| Compound | Case | Theory | Remark | Binding energy (positive if bound) relative to 2 separate atoms of interstitial H 6.5 Å into the orthorhombic Hf0.5Zr0.5O2 (Fermi level at mid-gap of orthorhombic Hf0.5Zr0.5O2) [eV] |
|---|---|---|---|---|
| missing oxygen atom with 2 added hydrogen atoms near the interface of o-Hf0.5Zr0.5O2(100) on a-Al2O3 | 0.0 Å deep in a-Al2O3, measured from interface 1 | hybrid DFT (HSE06) | one site in one model; a lower structure may be missing; the passivant doesn't stay bonded at the defect; binding against interstitial H probably comes from the glass's unlike sites, not an attraction; a nearby site is lower; a lower state of another sort isn't counted; its depth differs with its charge; not checked against measurements | 0.47 |